{"formula": "Os2Si3", "sg": "P-4c2, #116", "xc": "r2SCAN+rVV10", "density ρ [g/cm3]": 11.06, "E_compound − E_competing phases [meV/atom]": 36, "cohesive energy of the solid [eV/atom]": 6.69, "lab value": "Os2Si3 (tetragonal): density 11.12 g/cm³"}
{"formula": "Sr3TeO6", "sg": "R-3, #148", "xc": "r²SCAN", "density ρ [g/cm3]": 5.39, "E_compound − E_competing phases [meV/atom]": 20, "cohesive energy of the solid [eV/atom]": 5.01}
{"formula": "HfCdO3", "sg": "R-3, #148", "xc": "r²SCAN", "density ρ [g/cm3]": 8.57, "E_compound − E_competing phases [meV/atom]": 25, "cohesive energy of the solid [eV/atom]": 5.95}
{"formula": "GaCa3As3", "sg": "Pnma, #62", "xc": "r²SCAN", "density ρ [g/cm3]": 4.01, "E_compound − E_competing phases [meV/atom]": -22, "cohesive energy of the solid [eV/atom]": 3.73, "lab value": "density 4.02 g/cm³ (orthorhombic, calculated from X-ray cell)"}
{"formula": "LiH5C3O4", "sg": "P21/c", "xc": "r2SCAN+rVV10", "density ρ [g/cm3]": 1.71, "E_compound − E_competing phases [meV/atom]": 128, "cohesive energy of the solid [eV/atom]": 4.64}
{"formula": "Ba2BiIrO6", "sg": "R-3", "xc": "r2SCAN+rVV10", "density ρ [g/cm3]": 8.48, "E_compound − E_competing phases [meV/atom]": 8, "cohesive energy of the solid [eV/atom]": 5.14}
{"formula": "CoLaB", "sg": "P4/nmm, #129", "xc": "r2SCAN+rVV10", "density ρ [g/cm3]": 6.51, "E_compound − E_competing phases [meV/atom]": -2, "cohesive energy of the solid [eV/atom]": 5.54, "density of states at the Fermi energy [per eV per atom]": 0.51}
{"formula": "InSnS3", "sg": "P-31m", "xc": "r2SCAN+rVV10", "density ρ [g/cm3]": 4.46, "E_compound − E_competing phases [meV/atom]": 156, "cohesive energy of the solid [eV/atom]": 3.56}
{"formula": "AuReTa6", "sg": "P4/mmm, #123", "xc": "r2SCAN+rVV10", "density ρ [g/cm3]": 17.66, "E_compound − E_competing phases [meV/atom]": 75, "cohesive energy of the solid [eV/atom]": 7.87, "density of states at the Fermi energy [per eV per atom]": 0.77}
{"formula": "alarsite (AlAsO4)", "xc": "r²SCAN", "density ρ [g/cm3]": 3.33, "E_compound − E_competing phases [meV/atom]": -91, "cohesive energy of the solid [eV/atom]": 5.15, "lab value": "density 3.25 g/cm³ (trigonal, 298 K)"}
{"formula": "Ta3B2", "sg": "P4/mbm, #127", "xc": "r²SCAN", "density ρ [g/cm3]": 14.92, "E_compound − E_competing phases [meV/atom]": -32, "cohesive energy of the solid [eV/atom]": 7.99, "density of states at the Fermi energy [per eV per atom]": 0.24, "lab value": "density 15.01 g/cm³ (D5a, tetragonal)"}
{"formula": "CsO2", "sg": "C2/m, #12", "xc": "r²SCAN", "density ρ [g/cm3]": 3.88, "E_compound − E_competing phases [meV/atom]": -81, "cohesive energy of the solid [eV/atom]": 3.08, "lab value": "CsO2 (tetragonal, I4/mmm): density 3.77 g/cm³ (298 K)"}
{"formula": "B2 YZn", "sg": "Pm-3m", "xc": "r²SCAN", "density ρ [g/cm3]": 5.65, "E_compound − E_competing phases [meV/atom]": -24, "cohesive energy of the solid [eV/atom]": 3.19, "density of states at the Fermi energy [per eV per atom]": 0.93}
{"formula": "Zr3Ca4O10", "sg": "Pbca, #61", "xc": "r²SCAN", "density ρ [g/cm3]": 4.36, "E_compound − E_competing phases [meV/atom]": 17, "cohesive energy of the solid [eV/atom]": 6.69}
{"formula": "CaRuPF", "sg": "P4/nmm", "xc": "r²SCAN", "density ρ [g/cm3]": 5.02, "E_compound − E_competing phases [meV/atom]": -6, "cohesive energy of the solid [eV/atom]": 5.40, "density of states at the Fermi energy [per eV per atom]": 0.27}
{"formula": "MgHfO3", "sg": "R3c", "xc": "r2SCAN+rVV10", "density ρ [g/cm3]": 7.42, "E_compound − E_competing phases [meV/atom]": 44, "cohesive energy of the solid [eV/atom]": 6.92}
{"formula": "GeSi31O64", "sg": "C2, #5", "xc": "r²SCAN", "density ρ [g/cm3]": 2.38, "E_compound − E_competing phases [meV/atom]": 10, "cohesive energy of the solid [eV/atom]": 6.42}
{"formula": "Pt4SeS3", "sg": "P-4m2", "xc": "r²SCAN", "density ρ [g/cm3]": 10.24, "E_compound − E_competing phases [meV/atom]": 14, "cohesive energy of the solid [eV/atom]": 4.76}
{"formula": "ikunolite (Bi4S3)", "sg": "R-3m, #166", "xc": "r2SCAN+D4", "density ρ [g/cm3]": 7.66, "E_compound − E_competing phases [meV/atom]": 41, "density of states at the Fermi energy [per eV per atom]": 0.12, "lab value": "density 7.97 g/cm³ (ikunolite, natural mineral, about 8% of S replaced by Se, X-ray cell)"}
{"formula": "SnMgK2S4", "sg": "I-4, #82", "xc": "r2SCAN+rVV10", "density ρ [g/cm3]": 2.66, "E_compound − E_competing phases [meV/atom]": 15, "cohesive energy of the solid [eV/atom]": 3.67}
{"formula": "Ag8TaGe7Si8P24", "sg": "Cm, #8", "xc": "r²SCAN", "density ρ [g/cm3]": 4.31, "E_compound − E_competing phases [meV/atom]": 69, "cohesive energy of the solid [eV/atom]": 3.76}
{"formula": "TbMg4O10B3", "sg": "Cm, #8", "xc": "PBE0", "density ρ [g/cm3]": 4.06, "E_compound − E_competing phases [meV/atom]": 51}
{"formula": "NbIr", "sg": "P4/mmm", "xc": "r2SCAN+rVV10", "density ρ [g/cm3]": 15.07, "E_compound − E_competing phases [meV/atom]": -3, "cohesive energy of the solid [eV/atom]": 7.77, "density of states at the Fermi energy [per eV per atom]": 0.74, "lab value": "density 15.2 g/cm³ (L1_0)"}
{"formula": "Tc2VZr", "sg": "Fm-3m, #225", "xc": "r²SCAN", "density ρ [g/cm3]": 9.06, "E_compound − E_competing phases [meV/atom]": 91, "cohesive energy of the solid [eV/atom]": 6.05, "density of states at the Fermi energy [per eV per atom]": 0.76}